First-principles data

When As replacing Si paired with Sc replacing Si in 4H-SiC (P63mc) (first defect on the hexagonal (h) and second on the cubic (k) Si site, net magnetic moment 1 μB when the charge is +1 and 0 μB when it is 0) is calculated with HISS + one-dimensional multiphonon theory with HSE06 coupling (remark: such values missed their lab check badly, and real capture can be far faster), the direct MPE hole capture cross section at 300 K (initial charge 0) is 1.7e-14 cm².